Calculated properties

## (001) AuSn$_{4}$Sb surface (space group C2/c, #15), slab thickness = 8.8 Å
WC results
workfunction: 4.1 eV

## Ca6O5F (space group C2/m), (010) surface, 15.2 Å film
HISS results
workfunction: 3.1 eV

## Sn2BiSbTe5 (space group Cm), (010) surface, 12.4 Å film
r2SCAN meta-GGA results
surface energy σ: 0.2 J m⁻²

## (11-20) hexagonal Ni$_{3}$N surface, slab thickness = 9.1 Å
r2SCAN meta-GGA results
density of states within about 0.2 eV of the Fermi energy: 0.663 states/eV per atom

## (110) PtPdZn$_{4}$ surface (space group C2/m, #12), slab thickness = 13.4 Å
r2SCAN+SOC results
workfunction: 4.3 eV

## Cd$_{7}$HgSe$_{8}$ (space group P3m1, #156), neutral selenium vacancy (VSe) (site 1 of 8), periodic cell with 48 atoms
HSE06 hybrid DFT results
calculated largest energy gap near the Fermi level: 1.363 eV
calculated gap between the highest occupied and lowest unoccupied levels: 1.363 eV

## Hf4Mn (space group I4/m), neutral C interstitial, 25-atom cell, Hf-rich
DFT (PBEsol) results
formation energy E$_{f}$: -1.5 eV

## HfAuAl (space group F-43m), neutral Al-on-Au antisite, 48-atom cell
HSE06 hybrid DFT results
remark: doubtful: the moment doesn't fit the electron count, so bands are partly filled on this k-mesh
calculated largest energy gap near the Fermi level: 0.496 eV
calculated gap between the highest occupied and lowest unoccupied levels: 0.000 eV
net spin magnetization integrated over the cell: 1.25 Bohr magnetons
maximum site-projected spin moment: 0.086 Bohr magnetons

## HfTi$_{2}$C (space group Cmmm, #65)
PET-MAD-S 1.6 (machine-learned potential) results
incompressibility: 138 GPa

## (001) MnAl$_{2}$Ge surface (space group Cmcm, #63), slab thickness = 7.9 Å
HSE06 hybrid DFT results
remark: doubtful
workfunction: 4.2 eV

## Al$_{2}$GeSe (space group I-42d, #122), phosphorus-for-selenium substitution (PSe), 1 of 10 replaced
r2SCAN meta-GGA results
ΔE$_{sub}$: 1.2 eV

## SrNi$_{4}$SbAs$_{2}$ (space group P4/mmm, #123), neutral oxygen interstitial (O$_{\mathrm{i}}$), periodic cell with 32 atoms
PBEsol+DMFT results
largest paramagnetic-state d-shell local moment at long times: 0.141 Bohr magnetons
largest unscreened (instantaneous) d-shell local moment: 1.027 Bohr magnetons

## (110) SrCu$_{3}$Ge$_{2}$ surface (space group C2/m, #12), slab thickness = 7.8 Å
r2SCAN+D3(BJ)-ATM results
density of states within about 0.2 eV of the Fermi energy: 0.438 states/eV per atom

## Li$_{2}$SiS$_{3}$ (space group Cmc2$_{1}$, #36)
DFT-LDA results
E$_{form}$: -1.2 eV/atom

## (001) PtCuAl$_{4}$ surface (space group C2/m, #12), slab thickness = 7.0 Å
HSE06 hybrid DFT results
calculated bandgap energy: 0.0 eV

## Ca$_{5}$Ir$_{3}$S$_{9}$O$_{3}$ (space group P-62m, #189)
DFT (PBEsol) results
average volume per atom: 19 Å³/atom

## trigonal Cs₃RbK₂Sb₂ (cesium rubidium potassium antimonide) (space group P3m1), (112̄0) surface plane, 12.3 Å film
HSE06 hybrid DFT results
ionisation energy: 2.5 eV

## SrAu$_{2}$Zn$_{2}$ (space group I4/mmm, #139), cadmium-for-zinc substitution (CdZn), 25% Cd-doped
HSE06 hybrid DFT results
density of states within about 0.4 eV of the Fermi energy: 0.356 states/eV per atom

## BaSrZrS2Te2 (space group Cmcm)
r2SCAN meta-GGA results
remark: doubtful: the cell and its end members may not have kept one structure
energy of mixing ΔE$_{mix}$ (reference states: Ba$_{2}$ZrS$_{2}$Te$_{2}$ and Sr$_{2}$ZrS$_{2}$Te$_{2}$, both in space group I4/mmm): 4.105 meV per atom

## MgLa$_{2}$Zn (space group Fm-3m, #225)
PET-MAD-S 1.6 (machine-learned potential) results
average volume per atom: 29 Å³/atom

## SrCuGa$_{2}$Al (space group I-4m2, #119), cadmium-for-gallium substitution (CdGa), 1 of 10 replaced
HSE06 hybrid DFT results
ΔE$_{sub}$: 0.6 eV

## Rb$_{2}$NiSb$_{2}$ (space group Cmcm, #63)
SevenNet-0 (machine-learned potential) results
average volume per atom: 33 Å³/atom

## Co$_{2}$TiO$_{4}$ (space group Imma, #74), tantalum-for-titanium substitution (TaTi), 1 of 4 replaced
r2SCAN meta-GGA results
remark: not the ground state
ΔE$_{sub}$: 1.2 eV

## LiAlS$_{2}$ (space group I-42d, #122)
HSE06 hybrid DFT results
calculated bandgap energy: 4.6 eV

## Cu$_{4}$In$_{2}$SnSb (space group Pm, #6)
DFT (PBEsol) results
density of states within about 0.4 eV of the Fermi energy: 0.336 states/eV per atom
Voigt–Reuss–Hill shear modulus: 29.20 GPa
polycrystalline Young's modulus (Hill): 78.93 GPa
highest Γ-point phonon frequency of the simulation cell: 201.2 cm⁻¹
energy of mixing ΔE$_{mix}$ (reference states: Cu$_{2}$InSn and Cu$_{2}$InSb, both in space group Pmc21): 1.378 meV per atom
isotropic Poisson ratio (VRH): 0.351

## Zr4Mo4Si3Ge (space group Pm)
MACE-MPA-0 (machine-learned potential) results
average volume per atom: 17 Å³/atom

## (101) W$_{2}$Mo surface (space group I4/mmm, #139), slab thickness = 11.9 Å
r2SCAN meta-GGA results
average nearest-neighbor distance: 2.658 Å
vertical distance between the film's topmost and bottommost nuclei: 10.56 Å
smallest interatomic separation: 2.585 Å

## ScTiCo$_{2}$ (space group Fm-3m, #225)
SevenNet-0 (machine-learned potential) results
average volume per atom: 14 Å³/atom

## Zr3TiMoC5 (space group Cm), neutral B interstitial, 30-atom cell
DFT (PBEsol) results
largest displacement of a host atom: 0.253 Å

## Li$_{2}$WPd$_{9}$ (space group P4/mmm, #123)
r2SCAN meta-GGA results
density of states within about 0.4 eV of the Fermi energy: 0.756 states/eV per atom

## La$_{8}$SiBi$_{5}$ (space group I-4, #82), neutral lanthanum vacancy (VLa) (8-fold site), 28 atoms per supercell, pure elements as reference
BEEF-vdW results
remark: doubtful: it includes the strain energy of another functional's geometry
formation energy E$_{f}$: 1.7 eV

## (11-20) CuGeAsSe surface (space group R3m, #160), slab thickness = 3.9 Å
PET-OMat-S (machine-learned potential) results
surface energy σ: 0.4 J m⁻²